First-principles data

Calculations on an O vacancy near the o-HfO2(100)/a-SiO2 interface (2.1 Å from interface 2 in a-SiO2, coordinated by 2 Si) with DFT-HSE06 (remark: one site in one model; not converged with the cell's size; this method missed its lab check) yield a Fermi energy, from the orthorhombic HfO2 VBM, at which charge states +2 and 0 are equally stable of 1.50 eV, an EC − ε(+2/0) for orthorhombic HfO2 of 4.53 eV, a Fermi level above the amorphous SiO2 VBM at which charge states +2 and 0 have equal formation energy of 1.95 eV and a separation between the amorphous SiO2 conduction-band edge and the +2/0 trap level, EC − Et of 5.52 eV.